Computed values

compound; space group; system; method; γ_surf [J/m²]
Mn-Pt-Al compound MnPt2Al4; R-3m; (10-11) surface plane, 10.8 Å thin film; DFT-PBEsol; 1.90